Simulation summary

According to HSE03, the point defect Ga_Zn in BaZnSn [P6_3/mmc, hexagonal] (site fraction 1/8) has a density of states within about 0.4 eV of the Fermi level of 0.330 states/eV per atom. According to DFT-r2SCAN, Si substituting for C (site 1 of 2) in NaLaC2O6 [Pmc21] (1 in 8) has a calculated widest gap near the Fermi level of 4.680 eV and a calculated gap between filled and empty levels of 4.680 eV.